First-principles data

1. amorphous SiO₂ surface with OH at an areal density of 4.1 nm⁻², C atom (in C11H24HfN3; bonded to 3 H and N; one of 6 alike) of reacted HfCp(NMe2)3 (turned into C11H24HfN3 (with H from the slab, on O)), coverage 0.69 per nm²: r²SCAN on r²SCAN+rVV10 geometries (remark: one small patch, and a learned potential made the glass; the surface is metastable, as it has a lower form; other products may be lower) Bader atomic charge q(C) in the electronic ground state 0.39 e, Bader charge of C with the core hole (hole charge included) -0.78 e, adsorbate's uptake of Bader electrons in response to core ionisation (overstates the charge transfer) 0.06, initial-state ΔBE(C 1s) range across like atoms (max − min) 0.82 eV